Relaxed structures from a DFT study of Br on O's site in HfO2 (P21/c); on the O site with 3 Hf at 2.04 to 2.14 Å

They can include metastable forms, forms that only their symmetry keeps from distorting, and reference structures, such as a clean host or a free molecule. Many lattices were held, and may come from another functional. Learned potentials proposed many of the starting structures, and made any amorphous part.

A supercell with the defect (1 Br, 48 Hf and 95 O atoms, charge -1), relaxed in r2SCAN:
144
Lattice="-4.2489 10.3633 -5.2169 4.2489 10.3633 5.2169 11.0918 -5.1816 -5.2374" pbc="T T T"
Hf 7.739 5.402 -8.93
O 6.161 6.513 -7.96
O 6.661 9.027 -7.76
O 6.662 3.862 -7.738
O 8.488 6.069 -7.057
O 8.404 11.247 -7.059
O 8.464 0.865 -7.032
O 3.351 6.023 -7.013
Hf 5.089 4.964 -6.751
Hf 5.086 10.13 -6.731
Hf 7.307 2.379 -6.303
Hf 2.188 7.542 -6.3
Hf 7.289 7.577 -6.346
O 8.985 -1.717 -6.053
O -1.173 8.587 -6.053
O 9.025 8.677 -6.12
O 3.916 3.441 -6.048
O 8.998 3.492 -6.048
O 3.895 8.594 -6.016
O 10.709 1.311 -5.401
O 10.836 6.473 -5.374
O 0.686 11.518 -5.372
O 10.875 -3.925 -5.337
O 5.714 1.259 -5.348
O 0.613 6.417 -5.329
O 5.733 6.44 -5.349
O 5.72 11.61 -5.252
O 10.828 11.638 -5.327
O 6.221 3.934 -5.128
O 1.115 9.065 -5.111
O 6.235 9.1 -5.111
O 8.019 1.736 -4.414
O 2.915 6.92 -4.378
O 8.048 6.932 -4.449
O -2.138 12.112 -4.406
O 2.906 12.091 -4.391
O 8.054 12.093 -4.424
Hf 9.771 -2.364 -4.164
Hf 9.768 7.999 -4.166
Hf -0.275 12.894 -4.239
Hf 4.658 2.804 -4.138
Hf 9.792 2.827 -4.128
Hf -0.452 7.965 -4.127
Hf 4.673 7.959 -4.144
Hf 4.644 13.153 -4.122
Hf 9.758 13.186 -4.142
Hf 6.874 0.217 -3.71
Hf 1.763 5.386 -3.694
Hf 6.887 5.402 -3.717
Hf 11.979 5.413 -3.717
Hf 1.827 10.493 -3.694
Hf 6.867 10.584 -3.702
Hf 11.985 10.589 -3.69
Hf 6.865 15.764 -3.704
Hf 11.592 0.481 -3.631
O 3.52 4.366 -3.471
O 8.606 9.515 -3.455
O 8.609 -0.846 -3.445
O 8.607 4.367 -3.427
O -1.62 9.502 -3.439
O 3.54 9.499 -3.428
O 3.458 14.673 -3.426
O 8.586 14.684 -3.429
O 5.273 1.321 -2.746
O 0.196 6.5 -2.725
O 5.301 6.495 -2.727
O 10.408 6.556 -2.749
O 0.244 11.618 -2.736
O 5.294 11.696 -2.69
O 10.405 11.715 -2.732
O 5.287 16.855 -2.732
O 5.78 -1.381 -2.526
O 10.038 1.451 -2.528
O 0.701 3.845 -2.512
O 5.826 3.836 -2.531
O 10.934 3.948 -2.487
O 0.692 9.005 -2.508
O 5.817 9.019 -2.506
O 10.903 9.047 -2.521
O 0.598 14.166 -2.504
O 5.781 14.198 -2.502
O 2.454 0.763 -1.771
O 7.515 0.753 -1.76
O 7.61 6.057 -1.814
O 12.731 6.072 -1.815
O 2.513 11.199 -1.782
O 7.605 11.223 -1.798
O 2.47 16.381 -1.795
O 2.481 5.982 -1.746
Hf 4.222 -0.266 -1.575
Hf 4.233 4.926 -1.535
Hf -0.89 4.955 -1.522
Hf 9.329 4.967 -1.538
Hf -0.897 10.133 -1.52
Hf 4.258 10.144 -1.511
Hf 9.334 10.151 -1.536
Hf 4.216 15.327 -1.533
Hf -0.89 15.407 -1.446
Hf 1.351 2.378 -1.114
Hf 6.482 2.358 -1.137
Hf 11.504 2.417 -1.091
O 3.213 3.205 -1.05
Hf 6.432 7.548 -1.092
Hf 1.331 7.559 -1.067
Hf 11.539 7.566 -1.108
Hf 1.333 12.73 -1.096
Hf 6.436 12.74 -1.08
Hf 1.326 17.938 -1.092
O 3.087 8.605 -0.866
O 8.173 3.429 -0.824
O 13.27 3.472 -0.833
O 8.164 8.629 -0.829
O 3.048 13.809 -0.824
O 4.894 6.423 -0.121
O 9.976 6.44 -0.128
O 4.861 11.619 -0.095
O 5.414 3.869 0.085
O 10.454 3.932 0.117
O 0.178 3.955 0.077
O 5.369 9.112 0.104
O 10.467 9.112 0.093
O 0.246 9.163 0.081
O 0.242 14.32 0.108
O 5.357 14.286 0.104
O 0.252 19.469 0.114
O 7.179 6.89 0.813
O 12.283 6.907 0.799
O 2.047 12.13 0.81
O 7.164 12.105 0.831
O 2.057 17.276 0.81
O 1.944 7.143 0.852
Hf 3.748 8.012 1.074
Hf 8.907 7.969 1.06
Hf 3.788 13.173 1.085
Br 2.758 4.694 1.173
Hf 5.988 5.387 1.518
Hf 5.994 10.57 1.525
O 7.725 9.489 1.762
O 2.659 9.598 1.771
O 2.618 14.686 1.793
O 4.436 6.559 2.531
O 4.443 11.723 2.508
O 4.918 9.042 2.721
Hf 3.353 10.165 3.697
